DFT results

Crystal	Symmetry	Method	Phonon-limited resistivity at 300 K [μΩ cm]
Hf2V3Rh	R-3m	r2SCAN	24.3